First-principles data

Formula; Symmetry; Case; Theory; Remark; Result; experiment
4H-silicon carbide; P6₃mc, #186; sulfur-vacancy pair (S_C–Vac_C), hexagonal–hexagonal C site pair, spin magnetic moment per defect of 1 μB at charge +1 and 0 μB at charge 0; HSE06; -; "charge-state transition level (0/+1) referenced to the VBM 1.66 eV; charge-state transition level (0/+1) under the CBM 1.48 eV"; -
IGZO; P2/m, #10; nitrogen-tin pair (N_O–Sn_Ga), ordered-cation model, O site with local environment Ga×2, Zn×2, mean 2.03 Å, N↑ − N↓ equivalent to 1 μB at q = +3 and 0 μB at q = +2; HISS; "one charge is never the lowest (negative U); the pair isn't bound at some charges; this method missed its lab check"; "charge-state transition level (+2/+3) referenced to the VBM 1.20 eV; charge-state transition level (+2/+3) under the CBM 2.85 eV"; -
magnesium cadmium telluride (Mg₃CdTe₄); P4̄3m, #215; carbon replacing magnesium, ordered alloy; r2SCAN+rVV10 with HSE06 band edges; "spin-orbit coupling matters here, and is left out; a charge may not be stable; an unsure finite-size correction; the host's gap may be too narrow"; "charge-state transition level (−3/−2) referenced to the VBM 2.73 eV; charge-state transition level (−3/−2) under the CBM 0.03 eV"; -
cubic yttrium oxide; -; nickel replacing yttrium, at the Y site with 6 O neighbors (average distance 2.28 Å), spin moment 2 μB in the -1 charge state and 1 μB in the -2 charge state, with the -2 charge state in a metastable structure; HSE06; -; "charge-state transition level (−2/−1) referenced to the VBM 4.79 eV; charge-state transition level (−2/−1) under the CBM 0.87 eV"; -
zinc blende gallium phosphide; F4̄3m, #216; hydrogen at an interstitial site, μ_tot(q = +1) = 0 μB, μ_tot(q = 0) = 1 μB, q = +1 in a metastable atomic configuration; HISS; "one charge is never the lowest (negative U); this method missed its lab check"; "charge-state transition level (0/+1) referenced to the VBM 1.42 eV; charge-state transition level (0/+1) under the CBM 1.12 eV"; -
orthorhombic lead zirconate; -; potassium replacing lead, at the 4h position with 8 O nearest neighbours, average bond length 2.73 Å; r2SCAN with HSE06 band edges; "the host's gap is unsure; the carriers probably lie mostly on the host's atoms; this method missed its lab check"; "charge-state transition level (−1/+1) referenced to the VBM 0.44 eV; charge-state transition level (−1/+1) under the CBM 3.42 eV"; -
wurtzite aluminum nitride; -; zinc-hydrogen pair (Zn_Al–Hᵢ), μ_tot(q = 0) = 0 μB, μ_tot(q = -1) = 1 μB, q = 0 in a metastable atomic configuration; HSE06; one charge is never the lowest (negative U); "charge-state transition level (−1/0) referenced to the VBM 5.21 eV; charge-state transition level (−1/0) under the CBM 0.39 eV"; -
intralayer Se interstitial in freestanding monolayer 2H-WSe₂ under 4% biaxial tensile strain; -; -; r2SCAN+rVV10; "depends on the cell's size; the same atoms are lower as another defect; such values missed their lab check"; "charge-state transition level (−1/0) referenced to the VBM 1.33 eV; charge-state transition level (−1/0) under the CBM -0.21 eV; (0/-1) transition level referenced to vacuum -4.08 eV"; -
wurtzite beryllium oxide; P6₃mc, #186; rhenium replacing beryllium; DD-RSH-CAM; "spin-orbit coupling matters here, and is left out; less sure for a partly filled d or f shell; an unsure finite-size correction; the carriers may be the host's own; a charge may not be stable; the host's gap may be too wide"; "charge-state transition level (+4/+5) referenced to the VBM 0.60 eV; charge-state transition level (+4/+5) under the CBM 11.07 eV"; -
HZO; Pc, #7; antimony replacing hafnium, net spin moment: 0 μB for charge +1, 1 μB for charge 0; r2SCAN; "one charge is never the lowest (negative U); this method missed its lab check"; "charge-state transition level (0/+1) referenced to the VBM 2.77 eV; charge-state transition level (0/+1) under the CBM 1.70 eV"; -
zinc-blende CdTe; F-43m; Cr on Cd's site, net spin 4 μB at charge 0 and 5 μB at charge -1; HISS; this method missed its lab check; "charge-state transition level (−1/0) referenced to the VBM 1.56 eV; charge-state transition level (−1/0) under the CBM 0.29 eV"; CdTe (F-43m): defect level above the valence band 1.3 eV (for Cr, single acceptor (0/-))
zinc blende gallium arsenide; F4̄3m, #216; tin-vacancy pair (Sn_Ga–Vac_As), μ_tot(q = +1) = 1 μB, μ_tot(q = 0) = 0 μB, q = +1 in a metastable atomic configuration; r2SCAN; "one charge is never the lowest (negative U); this method missed its lab check"; "charge-state transition level (0/+1) referenced to the VBM 0.28 eV; charge-state transition level (0/+1) under the CBM 0.68 eV"; -
InAl7N8; Cm; Re on Al's site, an ordered alloy, on the 4b site with 4 N neighbours at a mean 1.90 Å; DD-RSH-CAM; "spin-orbit coupling matters here, and is left out; less sure for a partly filled d or f shell"; "charge-state transition level (0/+1) referenced to the VBM 3.64 eV; charge-state transition level (0/+1) under the CBM 1.58 eV; charge-state transition level (−1/0) referenced to the VBM 4.13 eV; charge-state transition level (−1/0) under the CBM 1.08 eV"; -
monoclinic hafnium oxide; -; strontium-copper pair (Sr_Hf–Cuᵢ), lowest-energy structure taken separately for each charge; HSE06; not checked against measurements; "charge-state transition level (−1/0) referenced to the VBM 2.94 eV; ∂(ε(0/-1) − E_VBM)/∂P -18 meV/GPa; pressure coefficient of the (0/-1) transition level relative to the conduction band, as depth below the CBM 18 meV/GPa"; -
carbon; Fd3̄m, #227; boron at an interstitial site, μ_tot(q = +1) = 0 μB, μ_tot(q = 0) = 1 μB, q = +1 in a metastable atomic configuration; HSE06; -; "charge-state transition level (0/+1) referenced to the VBM 1.17 eV; charge-state transition level (0/+1) under the CBM 4.13 eV"; -
clausthalite (lead selenide); -; silver replacing lead; HSE06 + a hydrogenic model with r2SCAN's band mass; "spin-orbit coupling matters here, and is left out; less sure for a partly filled d or f shell; this method missed its lab check"; "charge-state transition level (−1/0) referenced to the VBM 0.00 eV; charge-state transition level (−1/0) under the CBM 0.72 eV"; -
beta-silicon nitride; -; carbon-titanium pair (C_Si–Ti_Si), μ_tot(q = -1) = 1 μB, μ_tot(q = -2) = 0 μB, q = -2 in a metastable atomic configuration; HISS; "it has rearranged away from the named sites; this method missed its lab check"; "charge-state transition level (−2/−1) referenced to the VBM 5.22 eV; charge-state transition level (−2/−1) under the CBM 1.40 eV"; -
ordered inverse spinel zinc orthostannate; P4₁22, #91; lanthanum replacing tin; DD-RSH-CAM; "less sure for a partly filled d or f shell; a charge may not be stable; the host's gap may be too wide; this method missed its lab check"; "charge-state transition level (−1/0) referenced to the VBM 2.02 eV; charge-state transition level (−1/0) under the CBM 2.76 eV"; -
interstitial Ag in amorphous Al₃O₃N; -; energetically preferred site of each cell, arithmetic mean over cells; PBEsol on r2SCAN geometries; "not checked against measurements; a learned potential made the glass"; charge-state transition level (−1/+1) referenced to the VBM 2.45 eV; -
CuAu-I ordered InGaAs₂; -; palladium replacing gallium, alloy with ordered site occupancies, energetically preferred defect structure taken separately for each charge; HSE06; "the spin is unsure; not checked against measurements"; "charge-state transition level (−1/0) referenced to the VBM 0.35 eV; ∂(ε(0/-1) − E_VBM)/∂P 0 meV/GPa; pressure coefficient of the (0/-1) transition level relative to the conduction band, as depth below the CBM 104 meV/GPa"; -
diamond-cubic Ge; Fd-3m; B on Ge's site next to a vacancy of Ge, net spin 1 μB at charge -2 and 0 μB at charge -3; r2SCAN; "the pair isn't bound at some charges; less sure for a partly filled level; depends on the cell's size; one charge would lose its carrier to a band; this method missed its lab check"; "charge-state transition level (−3/−2) referenced to the VBM 0.49 eV; charge-state transition level (−3/−2) under the CBM -0.05 eV"; -
GeSi3; P-4m2; Mg on Si's site, an ordered alloy, on the 2g site with 2 Si + 2 Ge neighbours at a mean 2.38 Å; r2SCAN with HSE06 band edges; "a charge may not be stable; this method missed its lab check"; "charge-state transition level (−2/−1) referenced to the VBM 0.73 eV; charge-state transition level (−2/−1) under the CBM 0.19 eV"; -
wurtzite zinc oxide; -; indium-hydrogen pair (In_Zn–Hᵢ), μ_tot(q = +1) = 1 μB, μ_tot(q = 0) = 0 μB, q = +1 in a metastable atomic configuration; DD-r2SCAN; "one charge is never the lowest (negative U); the pair isn't bound at some charges"; "charge-state transition level (0/+1) referenced to the VBM 1.69 eV; charge-state transition level (0/+1) under the CBM 1.66 eV"; -
an adatom of Ni on free-standing monolayer GeSe (puckered); -; -; dielectric-dependent range-separated hybrid r2SCAN; "depends on the cell's size; an unsure charge correction; a charge is only barely stable; such values missed their lab check"; "charge-state transition level (+1/+2) referenced to the VBM 0.01 eV; charge-state transition level (+1/+2) under the CBM 2.65 eV; (+2/+1) transition level referenced to vacuum -5.51 eV"; -